Simulation summary

[r²SCAN] Ba2Pd6AuSb (C2/m): Ba 5d partial density of states at the Fermi level per eV per Ba atom = 0.16, Pd 4d partial density of states at the Fermi level per eV per Pd atom = 0.22, Au 5d partial density of states at the Fermi level per eV per Au atom = 0.079, Sb 5s partial density of states at the Fermi level per eV per Sb atom = 0.043, Sb 5p partial density of states at the Fermi level per eV per Sb atom = 0.62
[r²SCAN+U] F6 Fe1 Tl2 (#2): Tl 6s partial density of states at the Fermi level per eV per Tl atom = 0.46, Tl 6p partial density of states at the Fermi level per eV per Tl atom = 0.026, Fe 3d partial density of states at the Fermi level per eV per Fe atom = 0.029, F 2p partial density of states at the Fermi level per eV per F atom = 0.072
[r²SCAN] Mn2Co6C (Fm-3m): Mn 3d partial density of states at the Fermi level per eV per Mn atom = 0.62, Co 3d partial density of states at the Fermi level per eV per Co atom = 1.32, C 2p partial density of states at the Fermi level per eV per C atom = 0.22
[r²SCAN] AgPtO3 (R-3): Ag 4d partial density of states at the Fermi level per eV per Ag atom = 0.57, Pt 5d partial density of states at the Fermi level per eV per Pt atom = 0.59, O 2p partial density of states at the Fermi level per eV per O atom = 0.43
[r²SCAN] Hf1 Rh4 Y3 (#123): Y 4d partial density of states at the Fermi level per eV per Y atom = 0.32, Hf 5d partial density of states at the Fermi level per eV per Hf atom = 0.52, Rh 4d partial density of states at the Fermi level per eV per Rh atom = 0.44
[r²SCAN] Bi1 Sb1 Ti1 (#69): Ti 3d partial density of states at the Fermi level per eV per Ti atom = 0.52, Bi 6s partial density of states at the Fermi level per eV per Bi atom = 0.008, Bi 6p partial density of states at the Fermi level per eV per Bi atom = 0.13, Sb 5s partial density of states at the Fermi level per eV per Sb atom = 0.005, Sb 5p partial density of states at the Fermi level per eV per Sb atom = 0.18
[r²SCAN] Ba3 La1 O9 Tc2 (#194): Ba 5d partial density of states at the Fermi level per eV per Ba atom = 0.060, La 5d partial density of states at the Fermi level per eV per La atom = 0.033, La 4f partial density of states at the Fermi level per eV per La atom = 0.051, Tc 4d partial density of states at the Fermi level per eV per Tc atom = 1.80, O 2p partial density of states at the Fermi level per eV per O atom = 0.28
[r²SCAN] C6 Mn2 Y3 (#176): Y 4d partial density of states at the Fermi level per eV per Y atom = 0.21, Mn 3d partial density of states at the Fermi level per eV per Mn atom = 0.38, C 2p partial density of states at the Fermi level per eV per C atom = 0.096
[r²SCAN] La2Re3B7 (Pcca): La 5d partial density of states at the Fermi level per eV per La atom = 0.16, La 4f partial density of states at the Fermi level per eV per La atom = 0.068, Re 5d partial density of states at the Fermi level per eV per Re atom = 0.56, B 2p partial density of states at the Fermi level per eV per B atom = 0.082
[r²SCAN] NiRh2 (P4/nmm): Ni 3d partial density of states at the Fermi level per eV per Ni atom = 1.11, Rh 4d partial density of states at the Fermi level per eV per Rh atom = 1.10
[r²SCAN] Ag3ZnAl2 (Imma): Ag 4d partial density of states at the Fermi level per eV per Ag atom = 0.064, Zn 3d partial density of states at the Fermi level per eV per Zn atom = 0.005, Al 3p partial density of states at the Fermi level per eV per Al atom = 0.31
[r²SCAN] Gd1 Rh1 Si3 (#107): Gd 5d partial density of states at the Fermi level per eV per Gd atom = 0.29, Gd 4f partial density of states at the Fermi level per eV per Gd atom = 0.072, Rh 4d partial density of states at the Fermi level per eV per Rh atom = 0.25, Si 3p partial density of states at the Fermi level per eV per Si atom = 0.22
[r²SCAN] Pb1 Pd6 Th1 (#123): Th 6d partial density of states at the Fermi level per eV per Th atom = 0.15, Th 5f partial density of states at the Fermi level per eV per Th atom = 0.055, Pd 4d partial density of states at the Fermi level per eV per Pd atom = 0.088, Pb 6s partial density of states at the Fermi level per eV per Pb atom = 0.036, Pb 6p partial density of states at the Fermi level per eV per Pb atom = 0.42
[r²SCAN] Ga9 Sc1 Zr2 (#123): Sc 3d partial density of states at the Fermi level per eV per Sc atom = 0.32, Zr 4d partial density of states at the Fermi level per eV per Zr atom = 0.41, Ga 4s partial density of states at the Fermi level per eV per Ga atom = 0.087, Ga 4p partial density of states at the Fermi level per eV per Ga atom = 0.16
[r²SCAN] B1 La2 Pt6 Sb1 (#8): La 5d partial density of states at the Fermi level per eV per La atom = 0.43, La 4f partial density of states at the Fermi level per eV per La atom = 0.060, Pt 5d partial density of states at the Fermi level per eV per Pt atom = 0.23, B 2p partial density of states at the Fermi level per eV per B atom = 0.33, Sb 5s partial density of states at the Fermi level per eV per Sb atom = 0.032, Sb 5p partial density of states at the Fermi level per eV per Sb atom = 0.38
[r²SCAN] C4 K1 O12 Zn3 (#155): Zn 3d partial density of states at the Fermi level per eV per Zn atom = 0.12, C 2p partial density of states at the Fermi level per eV per C atom = 0.002, O 2p partial density of states at the Fermi level per eV per O atom = 0.43
[r²SCAN] Au4 Ga2 Mg3 (#12): Au 5d partial density of states at the Fermi level per eV per Au atom = 0.066, Ga 4s partial density of states at the Fermi level per eV per Ga atom = 0.081, Ga 4p partial density of states at the Fermi level per eV per Ga atom = 0.45
[r²SCAN] Co1 Cs1 Os1 P2 (#119): Co 3d partial density of states at the Fermi level per eV per Co atom = 0.65, Os 5d partial density of states at the Fermi level per eV per Os atom = 0.35, P 3p partial density of states at the Fermi level per eV per P atom = 0.19
[r²SCAN] Ca2 Rh4 Sb3 Zn1 (#115): Ca 3d partial density of states at the Fermi level per eV per Ca atom = 0.38, Rh 4d partial density of states at the Fermi level per eV per Rh atom = 0.54, Zn 3d partial density of states at the Fermi level per eV per Zn atom = 0.011, Sb 5s partial density of states at the Fermi level per eV per Sb atom = 0.032, Sb 5p partial density of states at the Fermi level per eV per Sb atom = 0.50
[r²SCAN] In1 La2 Pd4 Sn1 (#164): La 5d partial density of states at the Fermi level per eV per La atom = 0.61, La 4f partial density of states at the Fermi level per eV per La atom = 0.068, Pd 4d partial density of states at the Fermi level per eV per Pd atom = 0.22, In 5s partial density of states at the Fermi level per eV per In atom = 0.045, In 5p partial density of states at the Fermi level per eV per In atom = 0.64, Sn 5s partial density of states at the Fermi level per eV per Sn atom = 0.026
[r²SCAN] Ag1 Au9 Mg2 (#123): Ag 4d partial density of states at the Fermi level per eV per Ag atom = 0.030, Au 5d partial density of states at the Fermi level per eV per Au atom = 0.088
[r²SCAN] Ir1 La6 Pd3 (#14): La 5d partial density of states at the Fermi level per eV per La atom = 1.04, La 4f partial density of states at the Fermi level per eV per La atom = 0.096, Ir 5d partial density of states at the Fermi level per eV per Ir atom = 0.12, Pd 4d partial density of states at the Fermi level per eV per Pd atom = 0.089
[r²SCAN+rVV10] Au1 Sn1 Te2 Tl1 (#13): Tl 6s partial density of states at the Fermi level per eV per Tl atom = 0.030, Tl 6p partial density of states at the Fermi level per eV per Tl atom = 0.026, Au 5d partial density of states at the Fermi level per eV per Au atom = 0.023, Sn 5s partial density of states at the Fermi level per eV per Sn atom = 0.052, Sn 5p partial density of states at the Fermi level per eV per Sn atom = 0.049, Te 5s partial density of states at the Fermi level per eV per Te atom = 0.003
[r²SCAN] Au1 Ir1 Zr4 (#216): Zr 4d partial density of states at the Fermi level per eV per Zr atom = 0.85, Ir 5d partial density of states at the Fermi level per eV per Ir atom = 0.17, Au 5d partial density of states at the Fermi level per eV per Au atom = 0.10
[r²SCAN] Ga1 Hf2 Mo1 (#123): Hf 5d partial density of states at the Fermi level per eV per Hf atom = 0.44, Mo 4d partial density of states at the Fermi level per eV per Mo atom = 0.73, Ga 4s partial density of states at the Fermi level per eV per Ga atom = 0.011, Ga 4p partial density of states at the Fermi level per eV per Ga atom = 0.30
[r²SCAN] Cu5 Sn1 Th1 (#62): Th 6d partial density of states at the Fermi level per eV per Th atom = 0.63, Th 5f partial density of states at the Fermi level per eV per Th atom = 0.15, Cu 3d partial density of states at the Fermi level per eV per Cu atom = 0.072, Sn 5s partial density of states at the Fermi level per eV per Sn atom = 0.027, Sn 5p partial density of states at the Fermi level per eV per Sn atom = 0.26
[r²SCAN+rVV10] K3NpSn2S6 (C2/m): Np 6d partial density of states at the Fermi level per eV per Np atom = 0.13, Np 5f partial density of states at the Fermi level per eV per Np atom = 0.50, Sn 5s partial density of states at the Fermi level per eV per Sn atom = 0.47, Sn 5p partial density of states at the Fermi level per eV per Sn atom = 0.015, S 3p partial density of states at the Fermi level per eV per S atom = 0.28
[r²SCAN] Zr2NiPdCu2Ga2 (P-4m2): Zr 4d partial density of states at the Fermi level per eV per Zr atom = 0.61, Ni 3d partial density of states at the Fermi level per eV per Ni atom = 0.41, Pd 4d partial density of states at the Fermi level per eV per Pd atom = 0.15, Cu 3d partial density of states at the Fermi level per eV per Cu atom = 0.13, Ga 4s partial density of states at the Fermi level per eV per Ga atom = 0.012, Ga 4p partial density of states at the Fermi level per eV per Ga atom = 0.23
[r²SCAN] Ag6 Sn1 (#166): Ag 4d partial density of states at the Fermi level per eV per Ag atom = 0.043, Sn 5s partial density of states at the Fermi level per eV per Sn atom = 0.073, Sn 5p partial density of states at the Fermi level per eV per Sn atom = 0.57
[r²SCAN] Ca2 N2 Sn1 (#64): Ca 3d partial density of states at the Fermi level per eV per Ca atom = 0.013, Sn 5s partial density of states at the Fermi level per eV per Sn atom = 0.014, Sn 5p partial density of states at the Fermi level per eV per Sn atom = 0.062, N 2p partial density of states at the Fermi level per eV per N atom = 0.050
[r²SCAN] La2 Sc1 Sn2 (#127): La 5d partial density of states at the Fermi level per eV per La atom = 0.62, La 4f partial density of states at the Fermi level per eV per La atom = 0.061, Sc 3d partial density of states at the Fermi level per eV per Sc atom = 0.88, Sn 5s partial density of states at the Fermi level per eV per Sn atom = 0.009, Sn 5p partial density of states at the Fermi level per eV per Sn atom = 0.20
[r²SCAN] Cu5 Ni2 Pd1 (#12): Ni 3d partial density of states at the Fermi level per eV per Ni atom = 1.06, Pd 4d partial density of states at the Fermi level per eV per Pd atom = 0.41, Cu 3d partial density of states at the Fermi level per eV per Cu atom = 0.18